UH8C14O6 (No. 12), (11-1) slab, terminated by H (out of H2C2), with O, H, C, HC2 (out of H2C2) and C beneath, from the bulk band edges | HSE06 | E_vac − E_CBM: 4.40 eV
LiV3Cl8 (No. 166) | r2SCAN+U+rVV10 | exfoliation energy (E_exf): 12.8 meV/Å^2 | exfoliation energy E_exf: 48 meV atom⁻¹ | work function of the layer: 6.03 eV | net magnetic moment of the monolayer: 8 μB per formula unit
SrCu2Ga5 (No. 71), (100) slab, SrCu2Ga5-terminated, with SrCu2Ga5 beneath | r2SCAN | work function: 3.99 eV
PdAg2S (Cmcm), (100) surface, ending in Ag over PdS | r2SCAN | direction-averaged surface stress (tensile positive): -0.6 N/m
CaPdP2O7 (No. 74), holmium substituting for calcium (HoCa) | r2SCAN with HSE06 band edges | number of unpaired spins in the +1 charge state (4f electrons not counted): 0.00 | number of unpaired spins in the 0 charge state (4f electrons not counted): 1
TiV2O4 (No. 227), (111) slab, terminated by a half-occupied layer of V, with 4 O beneath, from the bulk band edges | HSE06 | E_vac − E_CBM: 1.32 eV
ZnSnSbAs (Cc), Mn on Sn's site | r2SCAN+rVV10 with HSE06 band edges (remark: further charges may be stable) | number of unpaired electrons in the -1 charge state: 4 | number of unpaired electrons in the -2 charge state: 5
Ba2MnO3 (No. 15), (010) slab, terminated by 2 Ba, with 2 O beneath, from the bulk band edges | HSE06 | E_vac − E_CBM: -0.88 eV
Be2SnSiAs4 (No. 82), arsenic vacancy defect (VAs), in the growth that favours it most | r2SCAN with HSE06 band edges | formation energy with the Fermi level at midgap: 2.19 eV
C12H16AgClN4O6 (P-421c), (001) surface, ending in 2 H over 2 H (out of H2O2), 2 C (out of C2N2), 2 H, C2O (out of C4O), half a plane of H, 2 C (out of C4O), 2 N (out of C2N2), 2 O (out of H2O2) and AgCl, from the bulk band edges | HSE06 | E_vac − E_CBM: -1.29 eV
Nb2Se9 (No. 2), niobium vacancy defect (VNb), site 2i at 0.41 0.4 0.36, in the growth that favours it most | r2SCAN+rVV10 with HSE06 band edges (remark: further charges may be stable) | formation energy at the VBM for charge state 0: 1.47 eV | formation energy at the VBM for charge state -1: 2.17 eV | formation energy at the VBM for charge state -2: 3.56 eV | formation energy at the VBM for charge state -3: 4.36 eV
Sr2AuN (No. 63), single nickel impurity atom | r2SCAN (remark: it replaces Au; with a chemical potential of -0.93 eV for the replaced atom) | enthalpy of dissolution of the solute from its elemental form: 1.38 eV
CdZn3Se4 (No. 215), chromium substituting for zinc (CrZn) | r2SCAN with HSE06 band edges | 0–0 transition energy for electron capture starting from charge state +1: 1.37 eV | relaxation energy for electron capture in charge state +1: 0.33 eV | mean energy of the phonons coupled to electron capture by a center of charge +1: 22 meV | lower-bound Huang-Rhys factor for capture of an electron by the defect with charge +1: 14.6 | configuration-coordinate crossing-point barrier for electron capture by the +1 charge state: 0.84 eV | emission peak energy for radiative electron capture in charge state +1: 1.05 eV
monoclinic HfO2 (No. 14), indium-lanthanum pair (InHf–LaHf) | r2SCAN (remark: the host may rearrange around In_Hf–La_Hf(0)) | (0/2−) transition level above the valence band: 0.52 eV
CuMg2AlSe4 (I-42m), (101) surface, ending in half a plane of Cu over Se | r2SCAN | direction-averaged surface stress (tensile positive): -0.1 N/m
MnTiVSe2S2 (No. 8), (010) slab, MnTiVSe2S2-terminated, with MnTiVSe2S2 beneath | r2SCAN | Δz of surface Mn (positive away from the slab center): -0.29 Å | Δz of surface Ti (positive away from the slab center): -0.49 Å | Δz of surface V (positive away from the slab center): -0.55 Å
Ca3Ti2O7 (No. 36), titanium vacancy defect (VTi), in the growth that favours it most | r2SCAN with HSE06 band edges (remark: further charges may be stable) | formation energy at the VBM for charge state -2: 8.99 eV | formation energy at the VBM for charge state -3: 10.38 eV | formation energy at the VBM for charge state -4: 11.81 eV
MgZn3S4 (No. 215), interstitial sulfur (S_i) | r2SCAN with HSE06 band edges | (2+/1+) double donor level above the valence band: 0.48 eV | (2+/1+) double donor level below the conduction band: 3.09 eV | (1+/0) donor level above the valence band: 0.57 eV | (1+/0) donor level below the conduction band: 3.00 eV | (0/1−) acceptor level above the valence band: 3.32 eV | (0/1−) acceptor level below the conduction band: 0.25 eV
Ag2SnGeS4 (Pmn21), Ge vacancy, in the growth that favours it most | r2SCAN with HSE06 band edges | formation energy with the Fermi level at midgap: 2.15 eV
CuAu-I ordered InGaAs2, carbon-carbon pair (CAs–CAs), an ordered alloy | HSE06 (remark: the host may rearrange around C_As–C_As(0)) | metastable (1+/0) donor level above the valence band: 0.40 eV | metastable (1+/0) donor level below the conduction band: 0.23 eV
4H-ZnS (P63mc), (21-30) surface, ending in ZnS over Zn2S2, from the bulk band edges | HSE06 | IP: 6.79 eV [measured: ZnS (phase not stated): ionisation energy 7.5 eV (photothreshold)]
TaO2I (No. 63) | r2SCAN+rVV10 | exfoliation energy (E_exf): 17.3 meV/Å^2 | exfoliation energy E_exf: 31 meV atom⁻¹ | single-layer ionisation potential: 5.79 eV
SrB2H6 (No. 160) | r2SCAN+rVV10 | layer strain upon isolation from the bulk: -0.2 % | bulk interlayer spacing: 5.12 Å | shortest interlayer contact: 2.70 Å
InGaZnO4 (P2/m), vacancy of O next to interstitial H, an ordered alloy | HSE06 (remark: v_O–H_i(+3) may not be converged) | binding energy of the complex (> 0 is attractive) for Fermi level at the valence band maximum: -0.32 eV | binding energy of the complex (> 0 is attractive) for Fermi level in the middle of the gap: -0.32 eV
TiNb5C4 (No. 12) | r2SCAN | cell volume per atom: 12.9 A^3/atom
Ba2RuH6 (No. 225), (111) slab, Ba-terminated, with 3 H beneath | r2SCAN | γ_surf: 0.44 J/m^2
TiSe3 (No. 11), (001) slab, terminated by 2 Se, with Ti beneath, from the bulk band edges | HSE06 | E_vac − E_CBM: 4.68 eV
Bi2MgTe4 (No. 166) | r2SCAN+rVV10 | exfoliation energy (E_exf): 18.8 meV/Å^2 | exfoliation energy E_exf: 44 meV atom⁻¹ | single-layer ionisation potential: 5.40 eV
3R-WSe2 (No. 160), bromine substituting for selenium (BrSe), site 3a at 0 0 0.42, in the growth that favours it most | r2SCAN+rVV10 with HSE06 band edges | formation energy at the VBM for charge state +1: 0.78 eV | formation energy at the VBM for charge state 0: 2.14 eV
SrPtSbO6 (No. 149), (10-10) slab, SrO2-terminated, with Pt beneath | r2SCAN | work function: 4.37 eV
Mg14CdZnO16 (P4/mmm), neutral Cd vacancy, Cd-rich | r2SCAN | defect formation energy: 2.88 eV
BaSm2PtO5 (No. 127), (101) slab, Sm-terminated, with 2 O beneath | r2SCAN (remark: 4f levels left out) | depth of empty surface states below the conduction band minimum: 1.65 eV | direction-averaged surface stress (tensile positive): 1.3 N/m